rMS-RPBEl predicts that the (110) surface plane of Mg$_4$ScRh$_5$ (P4/mmm, no. 123) (8.8 Å film) has a work function Φ of 4.07 eV.

DFT-PBEsol gives the (101) surface of Zr2TiZn3 (P4/mmm) (6.1 Å film) a work function Φ of 3.89 eV.

DFT-HSE06 predicts that the (110) surface plane of MgHfPtZn (F$\bar{4}$3m, no. 216) (6.8 Å film) has a work function Φ of 4.05 eV.

DFT-PBEsol predicts that the (100) surface plane of Pt$_5$Al (C2/m, no. 12) (22.9 Å film) has a work function Φ of 5.43 eV.

HISS predicts that the (110) surface plane of Pd$_4$Ag (Immm, no. 71) (9.0 Å film) has a work function Φ of 5.18 eV.

DFT-HSE06 predicts that the (10$\bar{1}$0) surface plane of V$_3$Cr$_3$Ge$_2$ (R32, no. 155) (3.8 Å film) has a work function Φ of 4.26 eV.

PBEsol+D3(BJ) gives a free-standing 2D crystal of Sn$_2$S$_3$Te (Pmc2$_1$, no. 26) (1 layer) (remark: doubtful) a work function Φ of 5.66 eV.

r²SCAN-L gives the (110) surface plane of Ir$_2$ZnAl (Fm$\bar{3}$m, no. 225) (10.6 Å film) a work function Φ of 4.92 eV.

v2-sregTM gives the (001) surface plane of Sc$_2$SbSe (Pmmn, no. 59) (6.9 Å film) a work function Φ of 4.49 eV.

DFT-PBEsol gives the (10$\bar{1}$0) surface plane of ZrTiMn$_4$ (P$\bar{3}$m1, no. 164) (4.1 Å film) (remark: doubtful) a work function Φ of 3.68 eV.

DFT-r2SCAN predicts that the (100) surface plane of LuCo$_2$Ge$_2$ (I4/mmm, no. 139) (5.8 Å film) has a work function Φ of 4.29 eV.

DFT-PBEsol gives the (100) surface plane of Sc$_4$Bi$_2$O (I4/mmm, no. 139) (4.3 Å film) a work function Φ of 3.52 eV.

HSEsol gives a (10$\bar{1}$0) slab of VNi$_3$ (about 8 Å thick, with Cu for the outermost Ni) a work function Φ of 4.86 eV.

DFT-r2SCAN predicts that a (11$\bar{2}$0) slab of Ti$_2$SnN (about 8 Å thick (on the ordered crystal's own axes), with Ge for the outermost Sn) (remark: doubtful) has a work function Φ of 3.59 eV.

r²SCAN+SOC predicts that a free-standing 2D crystal of RuS has a work function Φ of 4.75 eV.

r²SCAN+rVV10 gives iron substituting for tin in a sheet of SnSeTe (1 in 8) a work function Φ of 5.16 eV.